{"formula": "cubic Cu7Al", "sg": "Fm-3m", "xc": "r²SCAN, for the best-conducting or the mean polarisation", "energy of the lowest plasmon for the best-conducting or the mean polarisation [eV]": 11.21}